Task: estimate the rev-vdW-DF2 result for the band of the antisymmetric C-H stretch of CH3 bonded to Si (6 modes per cell) at the reacting site before the step O-SiMe3* + AlCl3 → O-AlCl2* + SiMe3Cl (earlier: SiMe3(NMe2) binds at O-H and loses NMe2 as HNMe2) on α-cristobalite SiO2(101) with 4.9 single silanols per nm² (1.6 nm² cell) (remark: not checked against measurements).
Answer: infrared intensity per cell for polarization perpendicular to the surface 14 km/mol